Simulation summary

| Compound | Space group | Method | Remark | Energy of mixing ΔE_mix (reference states: BaTa₂O₆ and SrTa₂O₆, both in space group Pbam) [meV/atom] |
|---|---|---|---|---|
| monoclinic BaSrTa₄O₁₂ | P2/m | optB88-vdW | doubtful: it includes the strain energy of another functional's geometry | 3.370 |